First-principles data

Compound & Symmetry & Theory & Formation energy [eV per atom] & lab value \\
\hline
NbCo3P2 & Pmmn & r2SCAN+rVV10 & -0.71 & - \\
Ta$_4$Ge & P4/nbm, tetragonal & r²SCAN & -0.16 & - \\
LiZn$_3$TaN$_4$ & C2/m, monoclinic & r²SCAN & -0.52 & - \\
NbO(PO$_4$) & C2/m, monoclinic & r²SCAN & -2.65 & - \\
MnFeGe2 & Cmmm & r²SCAN & -0.07 & - \\
Cu$_2$In & Fd-3m, cubic & r²SCAN & -0.04 & Cu2In (η, P63/mmc): formation enthalpy -24 kJ/mol \\
Ba$_3$Ni$_2$O$_5$ & P4/nmm, tetragonal & r2SCAN+U & -2.18 & - \\
Y$_3$CuAs$_2$O$_2$ & Amm2, orthorhombic & r2SCAN+rVV10 & -2.29 & - \\